Calculated properties

r2SCAN meta-GGA predicts that hexagonal Cd4ScAlO7 [P63/mmc, no. 194] has a volume of 14 Å³ per atom.

r2SCAN meta-GGA gives orthorhombic Cd3Ag2Zn [Cmmm, no. 65] a density of 9.270 g/cm³, a mean distance to the nearest neighbour of 2.908 Å and a lattice constant a of 4.286 Å.